DFT results

When randomly distributed B interstitials in scandium trialuminide in Pm-3m, no. 221 (defect-to-lattice-site ratio 5.8:100) is calculated with r²SCAN on PBEsol geometries, the approximate Sc share of the projected DOS at the Fermi level is 62 %, the approximate Al share of the projected DOS at the Fermi level is 32 % and the approximate B share of the projected DOS at the Fermi level is 6 %.
We ran r²SCAN on PBEsol geometries on silver atoms randomly occupying copper lattice sites in copper in Fm-3m, no. 225 (defect-to-lattice-site ratio 25.0:100) and found that its approximate Cu share of the projected DOS at the Fermi level is 78 % and its approximate Ag share of the projected DOS at the Fermi level is 22 %.
When magnesium atoms randomly occupying aluminum lattice sites in aluminum in Fm-3m, no. 225 (defect-to-lattice-site ratio 12.0:100) is calculated with r²SCAN on PBEsol geometries, the approximate Al share of the projected DOS at the Fermi level is 91 % and the approximate Mg share of the projected DOS at the Fermi level is 9 %.
We ran r²SCAN on PBEsol geometries on niobium atoms randomly occupying molybdenum lattice sites in molybdenum in Im-3m, no. 229 (defect-to-lattice-site ratio 12.0:100) and found that its approximate Mo share of the projected DOS at the Fermi level is 90 % and its approximate Nb share of the projected DOS at the Fermi level is 10 %.
When titanium atoms randomly occupying ruthenium lattice sites in ruthenium in P6_3/mmc, no. 194 (defect-to-lattice-site ratio 3.1:100) is calculated with r²SCAN on PBEsol geometries, the approximate Ru share of the projected DOS at the Fermi level is 98 % and the approximate Ti share of the projected DOS at the Fermi level is 2 %.
We ran r²SCAN on PBEsol geometries on nickel atoms randomly occupying rhodium lattice sites in rhodium aluminide in Pm-3m, no. 221 (concentration 6% on the rhodium sublattice, 2.8 per 100 sites overall) and found that its approximate Rh share of the projected DOS at the Fermi level is 82 %, its approximate Al share of the projected DOS at the Fermi level is 5 % and its approximate Ni share of the projected DOS at the Fermi level is 12 %.
When cobalt atoms randomly occupying copper lattice sites in copper dialuminide in I4/mcm, no. 140 (concentration 9% on the copper sublattice, 2.9 per 100 sites overall) is calculated with r²SCAN on PBEsol geometries, the approximate Cu share of the projected DOS at the Fermi level is 44 %, the approximate Al share of the projected DOS at the Fermi level is 39 % and the approximate Co share of the projected DOS at the Fermi level is 17 %.
We ran r²SCAN on PBEsol geometries on argon atoms randomly occupying silicon lattice sites in titanium disilicide in Fddd, no. 70 (concentration 4% on the silicon sublattice, 2.9 per 100 sites overall) and found that its approximate Ti share of the projected DOS at the Fermi level is 81 %, its approximate Si share of the projected DOS at the Fermi level is 17 % and its approximate Ar share of the projected DOS at the Fermi level is 2 %.
We ran r²SCAN on PBEsol geometries on molybdenum atoms randomly occupying nickel lattice sites in nickel monosilicide in Pnma, no. 62 (concentration 24% on the nickel sublattice, 12.0 per 100 sites overall) (remark: a cell changed shape, which a film might not allow) and found that its approximate Ni share of the projected DOS at the Fermi level is 53 %, its approximate Si share of the projected DOS at the Fermi level is 13 % and its approximate Mo share of the projected DOS at the Fermi level is 35 %.
When palladium atoms randomly occupying nickel lattice sites in nickel monoaluminide in Pm-3m, no. 221 (concentration 50% on the nickel sublattice, 25.0 per 100 sites overall) is calculated with r²SCAN on PBEsol geometries, the approximate Ni share of the projected DOS at the Fermi level is 54 %, the approximate Al share of the projected DOS at the Fermi level is 11 % and the approximate Pd share of the projected DOS at the Fermi level is 35 %.